DFT results

Crystal	Symmetry	Case	Functional	Result
Ga2SnSiS6	P1	-	r²SCAN+rVV10	cohesive energy 4.01 eV/atom
Ge₃Ni₄P₉	P1, #1	no spin	r²SCAN	cohesive energy 4.09 eV/atom; states at Fermi level 0.35 per eV per atom
H₃NaNi	Pm3̄m, #221	-	r²SCAN	cohesive energy 2.77 eV/atom
MoTi₂	P3̄m1, #164	-	r²SCAN	cohesive energy 5.07 eV/atom
CuP₃Zn₄	Cm, #8	-	r²SCAN	cohesive energy 2.66 eV/atom; states at Fermi level 0.008 per eV per atom
C₁₅KN₁₅Pt₇	C2, #5	-	r²SCAN	cohesive energy 5.81 eV/atom
HNNa₂O₄	P1, #1	-	r²SCAN+rVV10	cohesive energy 3.77 eV/atom
LiNNi	P6̄m2, #187	-	r²SCAN	cohesive energy 3.75 eV/atom